## orthorhombic Si₂ON₂ [Cmc2₁], Cr(Si)
DD-RSH-CAM results
r_min(Cr–O), charge state q = +2: 1.69 Å
displacement of Cr from the lattice site in charge state +2: 0.13 Å
r_min(Cr–O), charge state q = +1: 1.70 Å
displacement of Cr from the lattice site in charge state +1: 0.11 Å
r_min(Cr–O), charge state q = 0: 1.71 Å
displacement of Cr from the lattice site in charge state 0: 0.09 Å

## beta-Ga2O3 [C2/m], Cr on Ga's site, on the 4i site with 6 O neighbours at a mean 2.00 Å
DD-RSH-CAM results
r_min(Cr–O), charge state q = +3: 1.78 Å
displacement of Cr from the lattice site in charge state +3: 0.13 Å
r_min(Cr–O), charge state q = +2: 1.94 Å
displacement of Cr from the lattice site in charge state +2: 0.10 Å
r_min(Cr–O), charge state q = +1: 1.83 Å
displacement of Cr from the lattice site in charge state +1: 0.02 Å

## anatase TiO₂, Cr(Ti)
DD-RSH-CAM results
remark: this charge state isn't settled
r_min(Cr–O), charge state q = +3: 1.70 Å
displacement of Cr from the lattice site in charge state +3: 0.25 Å
r_min(Cr–O), charge state q = +1: 1.75 Å
displacement of Cr from the lattice site in charge state +1: 0.17 Å
r_min(Cr–O), charge state q = 0: 1.77 Å
displacement of Cr from the lattice site in charge state 0: 0.07 Å

## B-Ta₂O₅, Crᵢ
r2SCAN results
r_min(Cr–O), charge state q = 0: 1.97 Å